First-principles data

Task: estimate the PET-OMat-S (machine-learned potential) result for NiAuSn8Sb10 (space group Cmmm) (remark: doubtful: the cell and its end members may not have kept one structure).
Answer: energy of mixing from AuSn4Sb5 and NiSn4Sb5 in the I4/mmm structure -0.733 meV/atom